Computed values

## rhombohedral Bi2Te3, temperature: 300, bands: hse06, carriers: holes, doping: 19
AMSET without the carriers' screening of phonons (r²SCAN's bands fitted to HSE06's, with spin-orbit coupling) results
share of polar phonons in the pure crystal's scattering of holes at 300 K: 85 %
rate at which polar phonons scatter holes in the pure crystal at 300 K: 50.6 per ps
conductivity with 10¹⁹ holes per cm³ at 300 K by AMSET: 215 S/cm
Seebeck coefficient with 10¹⁹ holes per cm³ at 300 K by AMSET: 220 μV/K

## RhZn7 (Fm-3m, no. 225)
r2SCAN results
shear modulus: 45 GPa
Young's modulus: 121 GPa